DFT results

Compound & Symmetry & Method & Result & observed \\
\hline
MgSe$_2$ & R$\bar{3}$m & r2SCAN shifted to the HSE06 gap & long-wavelength limit of the optical refractive index n$_∞$ 2.71; high-frequency dielectric constant 7.33; index of refraction at 589 nm 2.67; long-wavelength Δn 0.715; birefringence value (Δn) at λ = 589 nm 1.676; optical absorption edge at 1 μm⁻¹ (direct transitions only) 0.90 eV & - \\
LiOsWO6 & P42nm & r2SCAN shifted to the HSE06 gap & long-wavelength limit of the optical refractive index n$_∞$ 2.83; high-frequency dielectric constant 8.00; index of refraction at 589 nm 4.21; long-wavelength Δn 0.038; birefringence value (Δn) at λ = 589 nm 0.053; optical absorption edge at 1 μm⁻¹ (direct transitions only) 2.07 eV & - \\
Fr$_2$NaAcBr$_6$ & Fm$\bar{3}$m & r2SCAN+rVV10 shifted to the HSE06 gap & long-wavelength limit of the optical refractive index n$_∞$ 1.74; high-frequency dielectric constant 3.04; index of refraction at 589 nm 1.78; constringence 34; optical absorption edge at 1 μm⁻¹ (direct transitions only) 5.54 eV; calculated absorption onset relative to the band gap 0.26 eV & - \\
K$_3$OsH$_7$ & Fmm2 & r2SCAN shifted to the HSE06 gap & long-wavelength limit of the optical refractive index n$_∞$ 1.79; high-frequency dielectric constant 3.19; index of refraction at 589 nm 1.82; long-wavelength Δn 0.025; birefringence value (Δn) at λ = 589 nm 0.034; constringence 30 & - \\
Na$_2$Ti$_3$O$_7$ & P2$_1$/m & r2SCAN shifted to the HSE06 gap & long-wavelength limit of the optical refractive index n$_∞$ 2.02; high-frequency dielectric constant 4.06; index of refraction at 589 nm 2.07; long-wavelength Δn 0.075; birefringence value (Δn) at λ = 589 nm 0.078; constringence 26 & - \\
RbAuI$_2$ & R$\bar{3}$m & r2SCAN+rVV10 shifted to the HSE06 gap & long-wavelength limit of the optical refractive index n$_∞$ 1.68; high-frequency dielectric constant 2.83; index of refraction at 589 nm 1.73; long-wavelength Δn 0.274; birefringence value (Δn) at λ = 589 nm 0.310; constringence 23 & - \\
YZr9O20 & P1 & r2SCAN shifted to the HSE06 gap & long-wavelength limit of the optical refractive index n$_∞$ 2.20; high-frequency dielectric constant 4.86; index of refraction at 589 nm 2.38; long-wavelength Δn 0.086; birefringence value (Δn) at λ = 589 nm 0.307; optical absorption edge at 1 μm⁻¹ (direct transitions only) 2.21 eV & - \\
CoMnAlO$_4$ & P4$_1$22 & r2SCAN+U shifted to the HSE06 gap & long-wavelength limit of the optical refractive index n$_∞$ 2.01; high-frequency dielectric constant 4.04; index of refraction at 589 nm 2.08; long-wavelength Δn 0.194; birefringence value (Δn) at λ = 589 nm 0.232; optical absorption edge at 1 μm⁻¹ (direct transitions only) 2.85 eV & - \\
Sr$_6$Bi$_2$AsN & P2$_1$/c & r2SCAN+rVV10 shifted to the HSE06 gap & long-wavelength limit of the optical refractive index n$_∞$ 2.99; high-frequency dielectric constant 8.94; index of refraction at 589 nm 3.66; long-wavelength Δn 0.054; birefringence value (Δn) at λ = 589 nm 0.112; optical absorption edge at 1 μm⁻¹ (direct transitions only) 1.10 eV & - \\
CaCdSnO4 & Imma & r2SCAN shifted to the HSE06 gap & long-wavelength limit of the optical refractive index n$_∞$ 1.88; high-frequency dielectric constant 3.53; index of refraction at 589 nm 1.92; long-wavelength Δn 0.033; birefringence value (Δn) at λ = 589 nm 0.036; constringence 31 & - \\
PbHClF2 & P21/m & r2SCAN shifted to the HSE06 gap & long-wavelength limit of the optical refractive index n$_∞$ 1.90; high-frequency dielectric constant 3.63; index of refraction at 589 nm 1.95; long-wavelength Δn 0.114; birefringence value (Δn) at λ = 589 nm 0.128; constringence 30 & - \\
SnGeSe$_3$ & P2$_1$/c & r2SCAN+rVV10 shifted to the HSE06 gap & long-wavelength limit of the optical refractive index n$_∞$ 3.03; high-frequency dielectric constant 9.16; index of refraction at 589 nm 3.69; long-wavelength Δn 0.102; birefringence value (Δn) at λ = 589 nm 0.213; optical absorption edge at 1 μm⁻¹ (direct transitions only) 1.81 eV & - \\
C₁₉H₁₆ClRh & C2 & r2SCAN+rVV10 shifted to the HSE06 gap & long-wavelength limit of the optical refractive index n$_∞$ 1.90; high-frequency dielectric constant 3.62; index of refraction at 589 nm 1.99; long-wavelength Δn 0.169; birefringence value (Δn) at λ = 589 nm 0.213; constringence 11 & - \\
SrBiF7 & P21/m & r2SCAN shifted to the HSE06 gap & long-wavelength limit of the optical refractive index n$_∞$ 1.60; high-frequency dielectric constant 2.57; index of refraction at 589 nm 1.63; long-wavelength Δn 0.027; birefringence value (Δn) at λ = 589 nm 0.030; constringence 34 & - \\
CsRbK$_2$Sb$_2$O$_5$ & Cm & r2SCAN shifted to the HSE06 gap & long-wavelength limit of the optical refractive index n$_∞$ 1.77; high-frequency dielectric constant 3.14; index of refraction at 589 nm 1.82; long-wavelength Δn 0.069; birefringence value (Δn) at λ = 589 nm 0.088; constringence 20 & - \\
NaPaS3 & R-3 & r2SCAN+rVV10 shifted to the HSE06 gap & long-wavelength limit of the optical refractive index n$_∞$ 2.34; high-frequency dielectric constant 5.48; index of refraction at 589 nm 2.51; long-wavelength Δn 0.193; birefringence value (Δn) at λ = 589 nm 0.262; constringence 9.1 & - \\
NaAgPb2Cl6 & R3 & r2SCAN+rVV10 shifted to the HSE06 gap & long-wavelength limit of the optical refractive index n$_∞$ 1.93; high-frequency dielectric constant 3.72; index of refraction at 589 nm 1.98; long-wavelength Δn 0.038; birefringence value (Δn) at λ = 589 nm 0.043; constringence 25 & - \\
Rb$_3$KNp$_2$Te$_6$ & C2/m & r2SCAN+rVV10 shifted to the HSE06 gap & long-wavelength limit of the optical refractive index n$_∞$ 2.53; high-frequency dielectric constant 6.38; index of refraction at 589 nm 2.71; long-wavelength Δn 0.342; birefringence value (Δn) at λ = 589 nm 0.521; optical absorption edge at 1 μm⁻¹ (direct transitions only) 1.22 eV & - \\
CaBi$_2$O$_4$ & Fdd2 & r2SCAN shifted to the HSE06 gap+SOC & long-wavelength limit of the optical refractive index n$_∞$ 2.48; high-frequency dielectric constant 6.14; index of refraction at 589 nm 2.78; long-wavelength Δn 0.181; birefringence value (Δn) at λ = 589 nm 0.340; optical absorption edge at 1 μm⁻¹ (direct transitions only) 1.86 eV & - \\
Ba$_3$Fe$_2$NpO$_9$ & P$\bar{3}$m1 & r2SCAN+U shifted to the HSE06 gap & long-wavelength limit of the optical refractive index n$_∞$ 2.20; high-frequency dielectric constant 4.86; index of refraction at 589 nm 2.29; long-wavelength Δn 0.006; birefringence value (Δn) at λ = 589 nm 0.008; constringence 19 & - \\
MgBeTe$_2$ & Pmn2$_1$ & r2SCAN+rVV10 shifted to the HSE06 gap & long-wavelength limit of the optical refractive index n$_∞$ 2.45; high-frequency dielectric constant 5.99; index of refraction at 589 nm 2.59; long-wavelength Δn 0.026; birefringence value (Δn) at λ = 589 nm 0.032; optical absorption edge at 1 μm⁻¹ (direct transitions only) 3.74 eV & - \\
CoGa$_2$TiO$_6$ & R3 & r2SCAN+U shifted to the HSE06 gap & long-wavelength limit of the optical refractive index n$_∞$ 2.13; high-frequency dielectric constant 4.53; index of refraction at 589 nm 2.19; long-wavelength Δn 0.061; birefringence value (Δn) at λ = 589 nm 0.067; constringence 23 & - \\
CsPbYBr$_6$ & P312 & r2SCAN shifted to the HSE06 gap+SOC & long-wavelength limit of the optical refractive index n$_∞$ 1.84; high-frequency dielectric constant 3.40; index of refraction at 589 nm 1.91; long-wavelength Δn 0.041; birefringence value (Δn) at λ = 589 nm 0.052; constringence 18 & - \\
AgPtRhO$_4$ & Imma & r2SCAN shifted to the HSE06 gap & long-wavelength limit of the optical refractive index n$_∞$ 2.70; high-frequency dielectric constant 7.30; index of refraction at 589 nm 3.03; long-wavelength Δn 0.058; birefringence value (Δn) at λ = 589 nm 0.136; optical absorption edge at 1 μm⁻¹ (direct transitions only) 2.40 eV & - \\
CsMnScSe$_3$ & Cmcm & r2SCAN+rVV10 shifted to the HSE06 gap & long-wavelength limit of the optical refractive index n$_∞$ 2.40; high-frequency dielectric constant 5.78; index of refraction at 589 nm 2.64; long-wavelength Δn 0.237; birefringence value (Δn) at λ = 589 nm 0.399; optical absorption edge at 1 μm⁻¹ (direct transitions only) 2.74 eV & - \\
ScWReO$_8$ & P3m1 & r2SCAN+rVV10 shifted to the HSE06 gap & long-wavelength limit of the optical refractive index n$_∞$ 1.94; high-frequency dielectric constant 3.75; index of refraction at 589 nm 1.98; long-wavelength Δn 0.022; birefringence value (Δn) at λ = 589 nm 0.023; constringence 29 & - \\
Cs$_3$GaGe$_2$O$_7$ & C2/c & r2SCAN shifted to the HSE06 gap & long-wavelength limit of the optical refractive index n$_∞$ 1.67; high-frequency dielectric constant 2.79; index of refraction at 589 nm 1.69; long-wavelength Δn 0.019; birefringence value (Δn) at λ = 589 nm 0.020; constringence 48 & - \\
MnCrF4 & P21/c & r2SCAN+U shifted to the HSE06 gap & long-wavelength limit of the optical refractive index n$_∞$ 1.52; high-frequency dielectric constant 2.32; index of refraction at 589 nm 1.54; long-wavelength Δn 0.013; birefringence value (Δn) at λ = 589 nm 0.015; constringence 54 & - \\
Li$_4$PtGeO$_6$ & C2 & r2SCAN shifted to the HSE06 gap & long-wavelength limit of the optical refractive index n$_∞$ 2.03; high-frequency dielectric constant 4.11; index of refraction at 589 nm 2.08; long-wavelength Δn 0.128; birefringence value (Δn) at λ = 589 nm 0.144; constringence 30 & - \\
ZrNiPb & F$\bar{4}$3m & r2SCAN shifted to the HSE06 gap & long-wavelength limit of the optical refractive index n$_∞$ 4.56; high-frequency dielectric constant 20.8; index of refraction at 589 nm 4.59; optical absorption edge at 1 μm⁻¹ (direct transitions only) 1.24 eV; calculated absorption onset relative to the band gap 0.83 eV; optical absorption edge at 10 μm⁻¹ (direct transitions only) 1.46 eV & - \\
Ca$_3$Ge(SO$_4$)$_2$(OH)$_6$·3H$_2$O & P6$_3$/mmc & r2SCAN shifted to the HSE06 gap & long-wavelength limit of the optical refractive index n$_∞$ 1.58; high-frequency dielectric constant 2.50; index of refraction at 589 nm 1.59; long-wavelength Δn 0.022; birefringence value (Δn) at λ = 589 nm 0.022; constringence 79 & Ca3Ge(SO4)2(OH)6(H2O)3 (schaurteite): refractive index 1.569 (at 589 nm) \\
Y2O2Te & Fddd & r2SCAN shifted to the HSE06 gap & long-wavelength limit of the optical refractive index n$_∞$ 2.45; high-frequency dielectric constant 6.00; index of refraction at 589 nm 2.58; long-wavelength Δn 0.166; birefringence value (Δn) at λ = 589 nm 0.204; optical absorption edge at 1 μm⁻¹ (direct transitions only) 3.44 eV & - \\